Simulation summary

[r²SCAN+rVV10] RbBiAl2O6 (C2/m): density = 4.73 g/cm³, decomposition energy (negative if stable) = 107 meV atom⁻¹, atomisation energy per atom = 5.03 eV atom⁻¹
[DFT (PBE)] PtSnS (Pmn21): density = 9.29 g/cm³, density of states at the Fermi energy = 0.05 per eV per atom [measured: PtSnS (orthorhombic): density 10.06 g/cm³ (X-ray density)]
[hybrid DFT (HSE06)] Li2CdHfS4 (Pmn21): calculated electronic band gap = 3.87 eV
[DFT (PBE)] Ba2Ti3V2O9 (P4/mmm): net spin moment = 0.00 μ_B/atom
[r²SCAN+U+rVV10] LiNiBr3 (R3c): highest magnetic moment on any atom = 1.62 μ_B, volume magnetization μ0M = 0.00 T, E(lowest non-FM order) − E(FM) = -53 meV per magnetic atom
[r²SCAN+rVV10] Ba2ScO3I (P4/nmm): formation enthalpy = -3.15 eV atom⁻¹
[r²SCAN+rVV10] Y(BH4)Br2 (C2/c): net spin moment = 0.00 μ_B/atom
[DFT (PBE)] BeHfN2 (P3m1): calculated electronic band gap = 2.03 eV